Simulation summary

[r2SCAN+rVV10] Sc4YN5 in Immm (remark: doubtful): mean electron mass = 0.22 electron masses
[GGA-PBE] GeHfO4 in Cmmm: mean electron mass = 0.36 electron masses
[r2SCAN+rVV10] CuH4CoO4 in P-1 (remark: doubtful): mean electron mass = 2.00 electron masses
[LAK] In3GaTeSe3 in Cm, +2% uniaxial strain along [001]: mean electron mass = 0.12 electron masses
[GGA-PBEsol] In6ScBN8 in P-42m: mean electron mass = 0.14 electron masses
[PBE+D3] rock-salt SrS in Fm-3m: mean electron mass = 0.46 electron masses
[GGA-PBE] SnSeS in P3m1: mean electron mass = 0.33 electron masses
[r²SCAN] KBaI3 in R-3: mean electron mass = 0.36 electron masses
[GGA-PBE] CdZnPt2F12 in P-1, -4.5% biaxial strain in the (001) plane (remark: doubtful): mean electron mass = 2.51 electron masses
[SCAN] InGaAl2O6 in R3: mean electron mass = 0.33 electron masses
[DFT-LDA] Sc2Ge2S5 in P-3m1: mean electron mass = 0.36 electron masses
[GGA-PBEsol] Sc4Al3N7 in C2/m: mean electron mass = 0.33 electron masses